Formula & System & Theory & Remark & ¹¹⁵In quadrupole coupling C_Q (eQV_zz/h) [MHz] \\
\hline
amorphous InGaZnO$_{4}$ generated with a cooling rate of 3 K/ps & In atom (bonded to 6 O; 3.28 Å from the defect) at interstitial H (charge -1; as H on metal; nearest metals In at 1.9 Å, Zn at 1.9 Å, Zn at 2.5 Å, In at 3.2 Å and In at 3.3 Å) & HSE06 on r2SCAN geometries & such values missed their lab check, which had only other elements; a learned potential made the glass; usually not the lowest form at this charge; includes a lasting rearrangement of the glass & -332 \\